When an N dangling bond (backed by two Si) near the interface of SiO2 on Si3N4 (6.6 Å into the amorphous Si3N4 from interface 2) is calculated with HISS (remark: one site in one model; the same calculation in HSE06 missed its lab check), the ε(+1/0) − E<sub>VBM</sub>, a-Si<sub>3</sub>N<sub>4</sub> is 1.41 eV and the ε(0/-1) − E<sub>VBM</sub>, a-Si<sub>3</sub>N<sub>4</sub> is 1.98 eV.